Computed values

Al5P4As (space group I-4m2)
functional: GFN1-xTB (tight binding)
Hill-averaged shear modulus GH: 36.08 GPa
aggregate Young's modulus Y (VRH): 92.21 GPa
stiffness matrix element C11: 124.9 GPa
stiffness matrix element C12: 29.27 GPa
stiffness matrix element C13: 53.44 GPa
stiffness matrix element C33: 100.6 GPa

L12 Rh3Zr (space group Pm-3m)
functional: PET-OMAD-S (machine-learned potential)
Hill-averaged shear modulus GH: 103.9 GPa
aggregate Young's modulus Y (VRH): 268.0 GPa
stiffness matrix element C11: 305.8 GPa
stiffness matrix element C12: 165.6 GPa
stiffness matrix element C44: 135.2 GPa
Poisson's ratio (Hill): 0.290

Co-Pt-Ni compound Co4PtNi (space group P6/mmm)
functional: PET-OMat-S (machine-learned potential)
Hill-averaged shear modulus GH: 72.09 GPa
aggregate Young's modulus Y (VRH): 192.2 GPa
stiffness matrix element C11: 337.4 GPa
stiffness matrix element C12: 137.4 GPa
stiffness matrix element C13: 103.7 GPa
stiffness matrix element C33: 359.7 GPa

gold tin antimonide AuSn2Sb (space group R3m)
functional: PET-OMAD-S (machine-learned potential)
Hill-averaged shear modulus GH: 14.47 GPa
aggregate Young's modulus Y (VRH): 40.23 GPa
stiffness matrix element C11: 74.01 GPa
stiffness matrix element C12: 47.28 GPa
stiffness matrix element C13: 57.24 GPa
stiffness matrix element C33: 85.16 GPa

cesium rubidium telluride CsRbTe (space group F-43m)
functional: PET-OMAD-S (machine-learned potential)
Hill-averaged shear modulus GH: 4.58 GPa
aggregate Young's modulus Y (VRH): 12.14 GPa
stiffness matrix element C11: 18.80 GPa
stiffness matrix element C12: 7.95 GPa
stiffness matrix element C44: 4.09 GPa
Poisson's ratio (Hill): 0.325

Ga5AgS4Se4 (space group P-42m)
functional: PET-OMat-S (machine-learned potential)
Hill-averaged shear modulus GH: 15.50 GPa
aggregate Young's modulus Y (VRH): 39.69 GPa
stiffness matrix element C11: 56.09 GPa
stiffness matrix element C12: 34.85 GPa
stiffness matrix element C13: 19.78 GPa
stiffness matrix element C33: 31.14 GPa

Cd4Mg2SeS3Te2 (space group P1)
functional: PET-OMAD-S (machine-learned potential)
Hill-averaged shear modulus GH: 14.69 GPa
aggregate Young's modulus Y (VRH): 40.09 GPa
max. Γ phonon freq. (computed cell): 335.4 1/cm
formation energy referenced to the Imm2 phases of MgCd2S2Te and MgCd2Se2Te: 1.142 meV/atom
Poisson's ratio (Hill): 0.365
longitudinal sound speed in the polycrystalline material: 3.847 km s⁻¹

Hg3CdTe3Se (space group Cm)
functional: Stillinger-Weber (force field)
Hill-averaged shear modulus GH: 16.84 GPa
aggregate Young's modulus Y (VRH): 44.88 GPa
max. Γ phonon freq. (computed cell): 218.5 1/cm
formation energy referenced to the I-42m phases of CdHg3Se4 and CdHg3Te4: 4.912 meV/atom
Poisson's ratio (Hill): 0.332
longitudinal sound speed in the polycrystalline material: 2.976 km s⁻¹

B2AsSb (space group R3m)
functional: PBEsol
Hill-averaged shear modulus GH: 100.1 GPa
aggregate Young's modulus Y (VRH): 234.6 GPa
stiffness matrix element C11: 259.8 GPa
stiffness matrix element C12: 51.87 GPa
stiffness matrix element C13: 40.62 GPa

Si5C4Ge (space group I-4)
functional: PET-MAD-S 1.6 (machine-learned potential)
Hill-averaged shear modulus GH: 144.1 GPa
aggregate Young's modulus Y (VRH): 340.4 GPa
stiffness matrix element C11: 337.6 GPa
stiffness matrix element C12: 83.97 GPa
stiffness matrix element C13: 111.7 GPa
stiffness matrix element C33: 313.8 GPa

Au-Ag-In-Sn compound Au2Ag2In3Sn5 (space group Fmm2)
functional: PET-MAD-S 1.6 (machine-learned potential)
Hill-averaged shear modulus GH: 8.86 GPa
aggregate Young's modulus Y (VRH): 25.34 GPa
max. Γ phonon freq. (computed cell): 142.2 1/cm
formation energy referenced to the P4/mmm phases of AuAgIn4 and AuAgSn4: -6.658 meV/atom
Poisson's ratio (Hill): 0.430
longitudinal sound speed in the polycrystalline material: 2.902 km s⁻¹

Pt-Cu-Zn compound Pt2CuZn5 (space group I4/mmm)
functional: MACE-MPA-0 (machine-learned potential)
Hill-averaged shear modulus GH: 43.27 GPa
aggregate Young's modulus Y (VRH): 117.2 GPa
stiffness matrix element C11: 202.1 GPa
stiffness matrix element C12: 86.14 GPa
stiffness matrix element C13: 117.6 GPa
stiffness matrix element C33: 159.9 GPa

beryllium zinc selenide BeZn4Se5 (space group R3m)
functional: PET-OMAD-S (machine-learned potential)
Hill-averaged shear modulus GH: 29.92 GPa
aggregate Young's modulus Y (VRH): 77.68 GPa
stiffness matrix element C11: 108.7 GPa
stiffness matrix element C12: 43.32 GPa
stiffness matrix element C13: 37.48 GPa
stiffness matrix element C33: 123.8 GPa

GaIn3N3Sb (space group R3m)
functional: MACE-MPA-0 (machine-learned potential)
Hill-averaged shear modulus GH: 25.73 GPa
aggregate Young's modulus Y (VRH): 69.35 GPa
stiffness matrix element C11: 106.6 GPa
stiffness matrix element C12: 49.76 GPa
stiffness matrix element C13: 60.85 GPa
stiffness matrix element C33: 135.4 GPa

Rb-Li-Bi compound RbLi5Bi2 (space group P3m1)
functional: SG4
Hill-averaged shear modulus GH: 9.72 GPa
aggregate Young's modulus Y (VRH): 24.51 GPa
stiffness matrix element C11: 48.22 GPa
stiffness matrix element C12: 11.47 GPa
stiffness matrix element C13: 3.32 GPa
stiffness matrix element C33: 28.73 GPa

Fe3PbSn2 (space group P6/mmm)
functional: MACE-MPA-0 (machine-learned potential)
remark: not the ground state
Hill-averaged shear modulus GH: 50.46 GPa
aggregate Young's modulus Y (VRH): 130.0 GPa
stiffness matrix element C11: 167.5 GPa
stiffness matrix element C12: 85.01 GPa
stiffness matrix element C13: 50.77 GPa
stiffness matrix element C33: 210.5 GPa

Mn-Cu-Ga compound MnCu2Ga (space group Fm-3m)
functional: PET-OMat-S (machine-learned potential)
Hill-averaged shear modulus GH: 35.35 GPa
aggregate Young's modulus Y (VRH): 96.73 GPa
stiffness matrix element C11: 132.2 GPa
stiffness matrix element C12: 117.2 GPa
stiffness matrix element C44: 85.17 GPa
Poisson's ratio (Hill): 0.368

VLa2AsO8 (space group I-4m2)
functional: PET-OMAD-S (machine-learned potential)
Hill-averaged shear modulus GH: 30.28 GPa
aggregate Young's modulus Y (VRH): 75.25 GPa
max. Γ phonon freq. (computed cell): 843.9 1/cm
formation energy referenced to the I41/amd phases of LaVO4 and LaAsO4: -2.427 meV/atom
Poisson's ratio (Hill): 0.243
longitudinal sound speed in the polycrystalline material: 4.319 km s⁻¹

CdHgSeTe (space group P3m1)
functional: PET-OMat-S (machine-learned potential)
Hill-averaged shear modulus GH: 13.65 GPa
aggregate Young's modulus Y (VRH): 36.51 GPa
stiffness matrix element C11: 56.23 GPa
stiffness matrix element C12: 30.76 GPa
stiffness matrix element C13: 24.26 GPa
stiffness matrix element C33: 64.79 GPa

HgAgCuSiSeTe3 (space group P1)
functional: PBEsol
Hill-averaged shear modulus GH: 18.26 GPa
aggregate Young's modulus Y (VRH): 49.09 GPa
Poisson's ratio (Hill): 0.344
longitudinal sound speed in the polycrystalline material: 3.432 km s⁻¹
isotropic aggregate VS: 1.674 km s⁻¹
Debye temperature from elastic constants: 185.6 K

CsGeSb (space group P3m1)
functional: PBEsol
Hill-averaged shear modulus GH: 15.63 GPa
aggregate Young's modulus Y (VRH): 39.56 GPa
stiffness matrix element C11: 55.75 GPa
stiffness matrix element C12: 16.62 GPa
stiffness matrix element C13: 18.11 GPa
stiffness matrix element C33: 38.99 GPa

Ta-Nb-In compound TaNbIn (space group I4mm)
functional: PET-OMat-S (machine-learned potential)
Hill-averaged shear modulus GH: 62.05 GPa
aggregate Young's modulus Y (VRH): 161.6 GPa
stiffness matrix element C11: 200.9 GPa
stiffness matrix element C12: 147.2 GPa
stiffness matrix element C13: 93.96 GPa
stiffness matrix element C33: 172.1 GPa

Na-Li-Be-Bi compound NaLiBe2Bi2 (space group P-3m1)
functional: PET-OMAD-S (machine-learned potential)
Hill-averaged shear modulus GH: 10.78 GPa
aggregate Young's modulus Y (VRH): 29.08 GPa
stiffness matrix element C11: 86.79 GPa
stiffness matrix element C12: 26.93 GPa
stiffness matrix element C13: 12.71 GPa
stiffness matrix element C33: 38.94 GPa

PZT 50/50 (space group Cm)
functional: MACE-MPA-0 (machine-learned potential)
Hill-averaged shear modulus GH: 21.18 GPa
aggregate Young's modulus Y (VRH): 59.18 GPa
Poisson's ratio (Hill): 0.397
longitudinal sound speed in the polycrystalline material: 4.068 km s⁻¹
isotropic aggregate VS: 1.681 km s⁻¹
Debye temperature from elastic constants: 232.8 K
experiment: PbZr0.5Ti0.5O3 (alloy): shear modulus = 30 GPa (ceramic, sample possibly porous)

CaZnN (space group P42/mmc)
functional: SevenNet-l3i5 (machine-learned potential)
Hill-averaged shear modulus GH: 36.59 GPa
aggregate Young's modulus Y (VRH): 94.75 GPa
stiffness matrix element C11: 161.5 GPa
stiffness matrix element C12: 59.90 GPa
stiffness matrix element C13: 47.04 GPa
stiffness matrix element C33: 92.21 GPa

Sr2ZnNBi (space group P21/m)
functional: PBEsol
Hill-averaged shear modulus GH: 28.41 GPa
aggregate Young's modulus Y (VRH): 70.63 GPa
Poisson's ratio (Hill): 0.243
longitudinal sound speed in the polycrystalline material: 3.696 km s⁻¹
isotropic aggregate VS: 2.153 km s⁻¹
Debye temperature from elastic constants: 242.8 K

strontium tin bromide SrSnBr6 (space group Fm-3m)
functional: SevenNet-0 (machine-learned potential)
Hill-averaged shear modulus GH: 6.91 GPa
aggregate Young's modulus Y (VRH): 17.99 GPa
stiffness matrix element C11: 39.99 GPa
stiffness matrix element C12: 2.74 GPa
stiffness matrix element C44: 3.02 GPa
Poisson's ratio (Hill): 0.302

lanthanum copper phosphide LaCu2P2 (space group I4/mmm)
functional: PET-OMat-S (machine-learned potential)
Hill-averaged shear modulus GH: 40.95 GPa
aggregate Young's modulus Y (VRH): 107.4 GPa
stiffness matrix element C11: 182.9 GPa
stiffness matrix element C12: 48.48 GPa
stiffness matrix element C13: 64.58 GPa
stiffness matrix element C33: 134.4 GPa

InNaRb2ICl3 (space group Pm)
functional: PBEsol
Hill-averaged shear modulus GH: 5.26 GPa
aggregate Young's modulus Y (VRH): 13.98 GPa
max. Γ phonon freq. (computed cell): 161.7 1/cm
Poisson's ratio (Hill): 0.329
longitudinal sound speed in the polycrystalline material: 2.506 km s⁻¹
isotropic aggregate VS: 1.265 km s⁻¹

Ga2Al2InCuO8 (space group Imm2)
functional: PBEsol
Hill-averaged shear modulus GH: 62.60 GPa
aggregate Young's modulus Y (VRH): 168.2 GPa
max. Γ phonon freq. (computed cell): 731.6 1/cm
formation energy referenced to the F-43m phases of CuInAl4O8 and CuInGa4O8: 3.653 meV/atom
Poisson's ratio (Hill): 0.344
longitudinal sound speed in the polycrystalline material: 6.785 km s⁻¹

ScInAg2Se3S (space group P1)
functional: PET-MAD-S 1.6 (machine-learned potential)
Hill-averaged shear modulus GH: 9.20 GPa
aggregate Young's modulus Y (VRH): 25.90 GPa
Poisson's ratio (Hill): 0.408
longitudinal sound speed in the polycrystalline material: 3.446 km s⁻¹
isotropic aggregate VS: 1.359 km s⁻¹
Debye temperature from elastic constants: 153.1 K

Ru-Ag compound Ru5Ag3 (space group Amm2)
functional: MACE-MPA-0 (machine-learned potential)
Hill-averaged shear modulus GH: 38.33 GPa
aggregate Young's modulus Y (VRH): 104.5 GPa
Poisson's ratio (Hill): 0.363
longitudinal sound speed in the polycrystalline material: 3.990 km s⁻¹
isotropic aggregate VS: 1.848 km s⁻¹
Debye temperature from elastic constants: 249.5 K